{"formula": "wurtzite GaN", "case": "complex formed by a lithium atom occupying a gallium lattice site and a fluorine atom occupying a nitrogen lattice site, charge +1, spin 1/2, about Cs symmetry, nucleus: Ga with 4 N at 1.94 to 1.95 Å, 4.39 Å from the atom with the most spin, mean of 2 alike", "xc": "HSE06", "remark": "the isotropic part lacks core polarization", "Fermi contact term for ⁶⁹Ga [MHz]": -8.02, "⁶⁹Ga anisotropic hyperfine parameter b (A∥ = a + 2b) [MHz]": 0.91}